Simulation summary

bare m-ZrO2(-111) surface, surface Zr atom (bonded to 7 O, and to F of the adsorbate; 1.6 Å below the adsorbate-free surface's top heavy atom) beside reacted SiF4 (split into F3Si (on O and Zr) and F (on Zr)), 0.75 nm⁻² coverage | r2SCAN ΔSCF on r2SCAN+rVV10 geometries (remark: its lab check passed, but had no case like this; its calibration, in a metal, may not carry over; other products may be lower; less sure for a transition metal in a compound) | Zr 3d5/2 BE (vs. E_vac of the adsorbate-free surface, one-point calibration to experiment): 186.99 eV